Benchmark for LaNi2Cu3 (P6/mmm)

### Formation energy
| source | value | notes |
|---|---|---|
| DFT-r2SCAN | -0.204 eV/atom | calculated |
| measured | -107.5 kJ/mol, or -0.1857 eV/atom | formation enthalpy, 298 K |

### Band gap
| source | value | notes |
|---|---|---|
| SCAN+rVV10 | 0.00 eV | calculated |
| DFT-PBEsol | 0.00 eV | calculated |
| DFT-r2SCAN | 0.00 eV | calculated |
| vdW-DF-C09 | 0.00 eV | calculated |
| measured | 0 eV | Haucke compound, a metal, no gap |

### Debye temperature
| source | value | notes |
|---|---|---|
| DFT-r2SCAN | 343 K | calculated |
| measured | 322.9 K | Haucke compound, polycrystal, calorimetric, low-temperature calorimetry |